{"formula": "a 4-atom Re cluster on Si(111), with one CH3 on each top Si atom", "case": "lowest form found, unreacted with the surface", "xc": "rev-vdW-DF2", "remark": "the same calculation in r2SCAN+rVV10 missed its lab check; may include a change of the surface itself; rests on an intact structure that is metastable against reacting with the surface", "binding energy per atom against isolated adatoms (positive if bound) [eV]": 3.49, "energy to detach one atom as an isolated adatom [eV]": 5.53, "energy to split into adsorbed clusters of 2 and 2 atoms [eV]": 5.80}
{"formula": "3-atom iron cluster supported on bare β-Si3N4(0001)", "case": "lowest-energy structure found, unreacted with the surface", "xc": "rev-vdW-DF2", "remark": "the same calculation in r2SCAN+rVV10 missed its lab check; the surface is metastable, as it has a lower form", "binding energy per atom against isolated adatoms (positive if bound) [eV]": 0.05, "energy to detach one atom as an isolated adatom [eV]": 0.42, "energy per atom relative to the bulk metal [eV]": 0.37, "binding energy per atom against free atoms (positive if bound) [eV]": 4.66}
{"formula": "supported 2-atom In cluster on hydroxylated m-HfO2(-111) bearing 2.3 terminal and 2.3 bridging OH groups per square nanometre", "case": "lowest-energy structure found, unreacted with the surface", "xc": "rev-vdW-DF2", "remark": "the same calculation in r2SCAN+rVV10 missed its lab check", "binding energy per atom against isolated adatoms (positive if bound) [eV]": 0.19, "energy to detach one atom as an isolated adatom [eV]": 0.38, "binding energy per atom against free atoms (positive if bound) [eV]": 1.56}
{"formula": "3-atom rhenium nucleus on α-cristobalite SiO2(101) bearing 4.9 single (non-geminal) silanols per nm²", "case": "lowest-energy structure found, unreacted with the surface", "xc": "rev-vdW-DF2", "remark": "the same calculation in r2SCAN+rVV10 missed its lab check; may include a change of the surface itself; rests on an intact structure that is metastable against reacting with the surface; the flat form isn't level", "binding energy per atom against isolated adatoms (positive if bound) [eV]": 2.98, "energy to detach one atom as an isolated adatom [eV]": 4.26, "energy per atom relative to the bulk metal [eV]": 4.84, "binding energy per atom against free atoms (positive if bound) [eV]": 3.25}
{"formula": "a 5-atom In cluster on bare Ge(100), with buckled dimers (p(2×2))", "case": "lowest form found, unreacted with the surface", "xc": "r2SCAN+rVV10", "remark": "this method missed its lab check; the flat form isn't level", "binding energy per atom against isolated adatoms (positive if bound) [eV]": 0.36, "binding energy per atom against free atoms (positive if bound) [eV]": 2.89, "energy to split into adsorbed clusters of 3 and 2 atoms [eV]": 0.06}
{"formula": "Fe_5 on O-terminated TiN(111), O filling every site of the next N layer", "case": "lowest-energy structure found, unreacted with the surface", "xc": "r2SCAN+rVV10", "remark": "this method missed its lab check; a larger cell may hold a lower, longer shape; an idealized termination", "binding energy per atom against isolated adatoms (positive if bound) [eV]": 0.23, "energy to detach one atom as an isolated adatom [eV]": 0.48, "energy per atom relative to the bulk metal [eV]": 1.74, "binding energy per atom against free atoms (positive if bound) [eV]": 3.14}
{"formula": "adsorbed titanium cluster of 4 atoms on single-layer MoS2", "case": "lowest-energy structure found, unreacted with the surface", "xc": "HSE06+D3(BJ)//r2SCAN+rVV10", "remark": "the same calculation in r2SCAN+rVV10 missed its lab check; the intact adatom is only metastable; rests on an intact structure that is metastable against reacting with the surface", "binding energy per atom against isolated adatoms (positive if bound) [eV]": 0.90}
{"formula": "a 2-atom Pd cluster on monolayer 1T-PtSe2", "case": "lowest form found, unreacted with the surface", "xc": "DFT (PBEsol)", "remark": "the same calculation in r2SCAN+rVV10 missed its lab check; rests on an intact structure that is metastable against reacting with the surface", "binding energy per atom against isolated adatoms (positive if bound) [eV]": 0.10, "energy to detach one atom as an isolated adatom [eV]": 0.19, "energy per atom relative to the bulk metal [eV]": 1.51, "binding energy per atom against free atoms (positive if bound) [eV]": 2.94}